Computed values

| Compound | Case | Method | Remark | top filled electronic level, measured from the vacuum level on the side where the atom sits [eV] | E_LUMO − E_vac (atom side) [eV] |
|---|---|---|---|---|---|
| lone sodium (Na) atom on free-standing pristine monolayer 1H-WSe2, lattice stretched 4% in both in-plane directions | adsorption geometry, 81-atom sheet under periodic boundary conditions | HSE06+rVV10 on r²SCAN+rVV10 geometries | the spin state depends on the k-mesh | -3.82 | -3.55 |